* Mg2ZnGe2O7 [P-421m]: r2SCAN meta-GGA ρ 4.109 g/cm3, average nearest-neighbor distance ⟨d_NN⟩ 1.800 angstrom, unit cell dimension a 7.732 angstrom, lattice parameter c 5.018 angstrom, average Mg-site bond length (8 nearest neighbors) 2.491 angstrom
* VIrRhCo [Pmmm], at 8 gigapascals: r2SCAN meta-GGA unit cell dimension a 3.572 angstrom, unit-cell parameter b 3.706 angstrom, lattice parameter c 3.728 angstrom, ρ 13.62 g/cm3, average nearest-neighbor distance ⟨d_NN⟩ 2.574 angstrom, min. Co–1NN distance 2.574 angstrom